First-principles data

crystal; symmetry; system; theory; remark; result
aqueous cleavage of the Hf-O bond in Hf(OH)3-OZr(OH)3 (cluster model of doped or mixed HfO2) by H2O2 with its O-O bond intact; -; 3 additional explicit H₂O, etchant at 1 mol L⁻¹, path starting with binding of the new group at the metal center; ωB97M-V/C-PCM//B3LYP-D4; "this method missed its lab check; the change with temperature is unreliable; the metal has fewer neighbors than in many solids, so may react far more easily than its film; the metal may hold too few waters; ωB97M-V's barriers on metals are below measured ones; forms with a further bridge, which can be much lower, were left out"; per-bond log10 TST rate (rate in s⁻¹) for 1 M etchant at T = 80 °C 2.9
(100) surface of rock salt (Fm-3m) ZnO; -; bare, most stable termination found; r²SCAN+rVV10; not checked against measurements; surface energy 1.08 J/m2
α-cristobalite SiO2(101) surface with 4.9 single silanol groups/nm²; -; reaction O-H* + LaCp3 → O-La(C5H5)2* + CpH (first ligand exchange), A_cell = 1.63 nm²; rev-vdW-DF2//r²SCAN+rVV10; r2SCAN+rVV10 missed its lab check on barriers; "E(TS) − E(adsorbed reactants) 0.63 eV; barrier height measured from the separated reactants -0.82 eV; activation barrier for the reverse reaction, starting from the adsorbed products 0.42 eV"
Si2H6 bound to hydroxylated monoclinic HfO2(001), areal density of bridging OH 7.6/nm²; -; adsorbed without dissociation, 0.95/nm²; r²SCAN+rVV10; some Bader basins are ill defined; adsorbate charge state from Bader charge analysis (net charge, electron gain negative) 0.02 e
amorphous Al2O3 with 7.2 F/nm²; -; ligand transfer F* + SiCl(CH3)3 → Cl* + SiF(CH3)3, which hands Cl to a top Al atom (originally bonded to 2 O and 2 F), 1.11 nm² slab cell; HSE06-D3(BJ)//r²SCAN+rVV10; "r2SCAN+rVV10 missed its lab check on barriers; one patch of a glass that a learned potential made; the barrier may be largely the molecule's release from another site; the surface is metastable, as it has a lower form"; "forward activation barrier starting from the adsorbed reactant 1.03 eV; ETS − E_separated reactants 0.10 eV; reverse activation barrier relative to the adsorbed products 0.75 eV"
Ir; Fm-3m; freestanding (110) thin film (t = 3.95 nm), number of atomic layers N = 29; PBEsol + non-self-consistent spin-orbit coupling on rescaled r²SCAN geometries; a lower magnetic state may have been missed; DOS at EF 0.975 states/(eV atom)
the gas-phase ligand exchange HfH2(CH3O)2 + BH3 → HfH3(CH3O) + BH2OCH3; -; -; PBE0-D3(BJ)//ωB97X-D3(BJ); not checked against measurements; ΔrH(298 K) 46.2 kJ mol⁻¹
one Cr atom on free-standing pristine monolayer 1H-WSe2, at 6% biaxial tension; -; where it lands, in a periodic sheet of 81 atoms; r²SCAN+rVV10; the spin state depends on the k-mesh; "highest occupied level relative to vacuum on the atom side -4.37 eV; energy of the lowest unoccupied state referenced to the atom-side vacuum level -4.26 eV"
N2O* → NO* + N* on Ru(0001) already carrying 2.9 × 10¹⁴ CH2CHCH2/cm²; -; slab cell with a surface area of 1.02 nm²; harmonic transition-state theory on r²SCAN+rVV10//rev-vdW-DF2; the same calculation in rev-vdW-DF2 missed its lab check on clean surfaces' barriers; "log₁₀ of the forward rate constant kf (s⁻¹) at 200 °C 10.8; log₁₀ of the forward rate constant kf (s⁻¹) at 300 °C 11.2; log₁₀ of the forward rate constant kf (s⁻¹) at 400 °C 11.5; log10 of the reverse rate constant in s⁻¹ at 300 °C, per site at unit coverages -7.5; log10 of the reactive sticking coefficient at 300 °C, neglecting site blocking by the layer 0.0"
the reaction SiHCl3* → SiHCl2* + Cl* on Ni/Si-terminated NiSi(111) precovered with 6.9 Cl per nm²; -; 1.16 nm² cell; RPBE//rev-vdW-DF2; "the layer rearranges into a higher form than its reference, and a lower one may exist; the clean surface was searched harder than the layer; it binds differently on the clean surface"; ΔETS relative to the clean surface (gas-phase reference for both) 1.95 eV
amorphous Ga-Zn oxide (Ga:Zn = 5:1); -; "O atom (neighbours Ga at 1.81 Å (which has 4 O), Ga at 1.91 Å (3 O), Zn at 1.94 Å (4 O); 3.16 Å from the defect) at an O vacancy (charge 0; the missing O was bonded to 3 Ga; nearest metals Ga at 1.6 Å, Ga at 1.6 Å, Ga at 2.9 Å, Zn at 3.7 Å and Ga at 3.7 Å)"; r2SCAN; "such values missed their lab check; a learned potential made the glass"; "¹⁷O quadrupole coupling C_Q (eQV_zz/h) 5.04 MHz; ηQ 0.26"
InGaZnO4; P2/m; Au on Ga's site, Ga and Zn ordered in rows, charge -1, spin 1/2, about Cs symmetry; HSE06; -; "total spin population on the Au atoms 0.54 electrons; total spin population on the Ga atoms 0.00 electrons; total spin population on the In atoms 0.00 electrons; total spin population on the O atoms 0.46 electrons; total spin population on the Zn atoms 0.00 electrons"
a shorted capacitor of polar (Pca21) Hf0.5Zr0.5O2 (001) between O-ended RuO2(100) electrodes; -; 8 cation planes thick, ordered alloy, rutile RuO2 strained to fit the film, abrupt single-domain model, polarization counted from cubic fluorite, with 1/2 O removed and 1/2 N added for each outermost cation at its top interface, polarized away from the top interface, at the interface that the polarization points toward; r²SCAN+rVV10; "not checked against measurements; an electrode reconstructed; the film reconstructed here"; "Hf(film)–O(electrode) contacts per unit interface area 5.0 per nm²; d_min(Hf_film–O_electrode) 2.03 Å; average length of interfacial contacts between Hf atoms of the film and O atoms of the electrode 2.09 Å; Hf(film)–Ru(electrode) contacts per unit interface area 6.3 per nm²; d_min(Hf_film–Ru_electrode) 2.67 Å; average length of interfacial contacts between Hf atoms of the film and Ru atoms of the electrode 3.21 Å"
diamond(100)-(2×1), with one H on each dimer atom, after replacing 1.0 H per nm² by F; -; 1.01 nm² slab cell; rev-vdW-DF2//r²SCAN+rVV10; r2SCAN+rVV10 missed its lab check on level shifts; ΔE_vac vs. the unmodified surface (referenced to the potential deep in the slab) 0.29 eV
RhF6* → RhF5* + F* on Si-terminated RhSi(011) (MnP type, b < a < c) with 7.6 I nm⁻² preadsorbed; -; slab cell with a surface area of 1.58 nm²; harmonic transition-state theory on rev-vdW-DF2; "this method missed its lab check on clean surfaces' barriers; the layer rearranges into a higher form than its reference, and a lower one may exist; any barrier to entering the layer is left out; may be too fast, as any rise to the separated fragments isn't counted"; log10 of the reactive sticking coefficient at 300 °C, neglecting site blocking by the layer 0.0
TiSi; Pnma; Ag diffusion by exchange with a vacancy, substituting for Si, with an Si vacancy partner, cell setting b < c < a; optB86b-vdW on r²SCAN geometries; "the same calculation in r2SCAN missed its lab check; an upper bound"; diffusion activation energy at constant vacancy concentration 2.80 eV
isolated Fe adatom at the A step of stepped Rh(111) (square microfacet); -; -; transition-state theory on PBEsol; "the same calculation in r2SCAN+rVV10 missed its lab check on barriers; the prefactor is assumed, and may be tenfold off"; "step-down rate per path via exchange with a step-edge atom at 25 °C 16000 s⁻¹; step-down rate per path via exchange with a step-edge atom at 100 °C 730000 s⁻¹; step-down rate per path via exchange with a step-edge atom at 250 °C 5.7e+07 s⁻¹; step-down rate per path via exchange with a step-edge atom at 400 °C 6.3e+08 s⁻¹"
amorphous Si2N2O with 1.7 NH2, 3.4 OH and 3.4 NH per nm²; -; reaction NH2* + H2S → SH* + NH3 (surface group's replacement), A_cell = 1.18 nm²; r²SCAN+rVV10; "not checked against measurements; one patch of a glass that a learned potential made"; ΔE_ads of the pre-reaction complex (negative when bound) -0.42 eV
silicon-doped Zn2SnO4 (P4122) with Si substituting on 3.12% of Zn sites (7.7×10²⁰ cm⁻³); -; periodically repeated neutral dopants, site with 4 O neighbors and point symmetry 2, r2SCAN lattice constants of the pristine host, no SOC; TASK on r²SCAN geometries; "not checked against measurements; another form is close in energy, and other methods may prefer it"; "band velocity at the Fermi surface normalized to the undoped band's (corrected for the dopant array's band folding) 0.99; spectral weight of the unfolded band at the Fermi surface 93 %; Si contribution to the band at the Fermi level 0.6 %; pre-doping band weight on the replaced atom at EF 0.9 %"
Si28B6P4O75 model of BPSG with three B and two P for every 14 Si; -; reaction Si-O + HCl → Si-Cl + H-O of one molecule with one Si-O bond, once the molecule has reacted with one 1.61 Å bond between the attacked Si (bonded to 4 O) and the leaving O (bonded to 2 Si, bond angle 140°), selected for its low transition state; r²SCAN+rVV10; "the glass is a bond-switching model; the attacked bond doesn't fully break"; "distance between the attacked Si and the leaving O 1.76 Å; Si(attacked)–Cl(molecule) distance 2.41 Å; distance of the transferred hydrogen atom from the molecule's chlorine atom 3.64 Å; O(leaving)–H(transferred) distance 1.10 Å"
clean c-TaN(100) with a distorted structure; -; "surface Ta atom (bonded to 5 N, and to O of the adsorbate; 0.7 Å below the adsorbate-free surface's top heavy atom; one of 2 alike) beside intact adsorbed W(CO)6, adsorbed at a surface density of 0.65 × 10¹⁴ per cm²"; RPBE ΔSCF on r²SCAN+rVV10 geometries; "its lab check passed, but had no case like this; the thin slab distorts; the surface is metastable, as it has a lower form; a lower magnetic state wasn't used; the slab is probably too thin, so it may be 0.4 eV off"; Ta 4f7/2 core-level shift with respect to the substrate line 0.02 eV
wet-etch step in which aqueous H2PO4⁻ breaks the Al-N bond of the AlN cluster model Al(OH)2(H2O)-NHAl(OH)2(H2O); -; 3 additional explicit H₂O, etchant at 1 mol L⁻¹, path starting with binding of the new group at the metal center; ωB97M-V/SMD//B3LYP-D4; "this method missed its lab check; includes the metal's uptake of water; the metal may hold too few waters; forms with a further bridge, which can be much lower, were left out"; "G_rel of the 1st TS (forming Al–O bond, 25 °C, zero at separated reactants) -2.6 kJ mol⁻¹; relative Gibbs energy of the post-reaction complex (25 °C, separated reactants as zero) -88.2 kJ mol⁻¹"
gaseous GaCl3(OH2); -; name: aquatrichlorogallium; binary-encounter-Bethe (BEB) theory on G0W0 levels//ωB97X-D3(BJ); not checked against measurements; "total ionization cross section at an incident electron energy of 100 eV 14.5 Å²; total ionization cross section at an incident electron energy of 200 eV 11.7 Å²; total ionization cross section at an incident electron energy of 500 eV 7.13 Å²; total ionization cross section at an incident electron energy of 1000 eV 4.42 Å²"
amorphous 3:2:1 indium-gallium-zinc oxide; -; "Ga atom (bonded to 4 O; to 5 O without the defect; 2.32 Å from the defect) at an O vacancy with one H 2.4 Å away (charge -1; as H on metal; the missing O was bonded to 1 In, 1 Ga and 2 Zn; the metals nearest to the vacant site are In at 1.7 Å, In at 1.9 Å, Ga at 2.5 Å, In at 2.5 Å and In at 3.4 Å)"; r2SCAN; "such values missed their lab check; a learned potential made the glass; it may ionize in a larger cell; metals trap two of the electrons, and in HSE06 such forms are almost never as stable as charge +1"; "⁷¹Ga quadrupole coupling C_Q (eQV_zz/h) -21.9 MHz; ηQ 0.32"
diamond cubic Si; -; C_i-Pt_Si pair, total magnetic moment 0 μB for q = 0 and 1 μB for q = -1, metastable configuration at q = 0; DD-r²SCAN; the same atoms are lower as another defect; "ΔQ (0/-1) 3.52 amu^½ Å; largest atom displacement on changing charge state, 0/-1 0.21 Å"
β-Si3N4(0001) with 6.0 OH and 6.0 NH per nm²; -; "Cl atom (bonded to Al; accepting an H bond from N, accepting 2 H bonds from O) of intact adsorbed AlMe2Cl, coverage 0.67 per nm²"; r²SCAN+rVV10; "the surface is metastable, as it has a lower form; a bond of the surface opens"; "Cl–Al bond length 2.27 Å; accepted H-bond length (H···acceptor, N donor) 2.52 Å; shortest accepted hydrogen-bond distance r(H···A) with O as donor 2.28 Å; height z (z = 0 at the top heavy atom of the adsorbate-free surface) 1.9 Å"
HfZrO4; Pc; Sc on Hf's site next to Ti on Hf's site, polar orthorhombic phase, Hf and Zr in alternate (001) planes, charge 0, spin 1/2, about C1 symmetry, nucleus: Hf with 7 O at 2.02 to 2.41 Å, 4.68 Å from the atom with the most spin; DD-PBE0 on HSE06 geometries; "hardly checked against measurements for such a metal; a lower, rearranged state exists; the isotropic part lacks core polarization"; "A_iso(¹⁷⁷Hf) 0.39 MHz; ¹⁷⁷Hf anisotropic hyperfine parameter b (A∥ = a + 2b) 0.95 MHz"
gaseous P(NEt2)2(OH); -; name: bis(diethylamino)(hydroxy)phosphine; r²SCAN-D4//ωB97X-D3(BJ); not checked against measurements; "vertical ionization potential 6.95 eV; adiabatic ionization energy (AIE) 6.69 eV"
diamond-cubic Ge; Fd-3m; S_Ge-Bi_Ge pair, at the measured lattice, charge 0, spin 1/2, about Cs symmetry, nucleus: Ge with 4 Ge at 2.45 Å, 4.0 Å from the atom with the most spin, mean of 2 alike; PBEsol on HSE06 geometries; "this charge is never the stable one; sensitive to the k-mesh; the isotropic part lacks core polarization"; "isotropic hyperfine coupling A_iso of the ⁷³Ge nucleus -21.4 MHz; b(⁷³Ge) (hyperfine tensor with A∥ = a + 2b) -1.47 MHz"
Hf; P63/mmc; (11-20) slab, slab thickness 16.0 Å, relaxed 1×1 surface cell, interlayer spacing at the cut 1.60 Å, Hf at a depth of 1.49 Å from the outermost atom; r2SCAN; r2SCAN probably overstates the clean faces' magnetism; "outward relaxation relative to the bulk-terminated position -0.04 Å; lateral atomic relaxation from the bulk-truncated position 0.04 Å; QTAIM atomic charge 0.15 e; nearest-neighbor Hf-Hf distance 2.986 Å"
NbB2; P6/mmm; Au_i; optB86b-vdW on r²SCAN geometries; "not checked against measurements; it pushes an atom of B off its site"; dissolution energy of Au, referenced to bulk Au 8.83 eV
Al3Ru2; I4/mmm; Fe diffusion by exchange with a vacancy, Al-site substitutional–vacancy pair, vacancy also on the Al site; optB86b-vdW on r²SCAN geometries; "the same calculation in r2SCAN missed its lab check; an upper bound"; diffusion activation energy at constant vacancy concentration 0.66 eV